crystal  space group  theory  result
monoclinic HfTi4Ta  C2/m  DFT-r2SCAN  hafnium 5d occupation number per atom 3.2; occupied Hf 5d band centre relative to EF -1.44 eV; titanium 3d occupation number per atom 2.9; occupied Ti 3d band centre relative to EF -1.11 eV; tantalum 5d occupation number per atom 4.2; occupied Ta 5d band centre relative to EF -1.52 eV
orthorhombic Ca4Cu5O10  Cmme  DFT-HSE06  calculated energy gap 1.83 eV
tetragonal PdAg4Au5  P4/mmm  DFT-r2SCAN  imaginary part of the dielectric constant due to interband transitions at 3 eV 7.3; imaginary part of the dielectric constant due to interband transitions at 5 eV 4.6
monoclinic Ba3AsI2  C2/m  r2SCAN+rVV10  DOS at the Fermi level 0.40 per eV per atom
Mg4InSn3  Pmmm  DFT-r2SCAN  bare intraband plasma frequency ħω_p 8.74 eV; minimum unscreened ħω_p over polarizations 7.77 eV; ħω of the lowest plasmon 12.54 eV; plasmonic quality factor −ε1/ε2 at 633 nm 0.57; αs (opaque sample) 19 %; fraction of daylight transmitted by a 10-nm-thick film 17 %
cubic ZnIn5S8  F-43m  DFT-r2SCAN  bare intraband plasma frequency ħω_p 2.91 eV; ħω of the lowest plasmon 1.19 eV; width of the transparency window above the plasmon 1.83 eV; αs (opaque sample) 72 %; fraction of daylight transmitted by a 10-nm-thick film 91 %; interband ε2 averaged over 800–2500 nm 0.59
rhombohedral Ag3CuF6  R-3  DFT-r2SCAN  ΔHf -1.42 eV per atom
tetragonal PuCuAsF  P4/nmm  DFT-r2SCAN  magnitude of ms(Pu) with SOC 4.47 Bohr magnetons
triclinic TcCl2F5  P-1  r2SCAN+rVV10  calculated direct gap Eg^dir 0.44 eV
orthorhombic Ta4Nb3W  Pmna  DFT-r2SCAN  DOS at the Fermi level 1.14 per eV per atom
Cu4Au4Ga  I4/mmm  DFT-r2SCAN  elastic tensor component C11 160 GPa; elastic tensor component C12 140 GPa; elastic tensor component C13 143 GPa; elastic tensor component C33 154 GPa; elastic tensor component C44 48.3 GPa; elastic tensor component C66 33.6 GPa
Cs2Pu3RuO12  C2/m  DFT-r2SCAN  V/N 17.6 Å^3/atom